{"compound": "TaCoRh2 intermetallic", "space_group": "P4/mmm", "method": "r2SCAN", "E_form [eV atom⁻¹]": -0.43}
{"compound": "Hf2N2O", "space_group": "C2/m", "method": "BEEF-vdW", "remark": "doubtful: the pseudopotential, basis or grid may have caused an error", "E_form [eV atom⁻¹]": -2.17}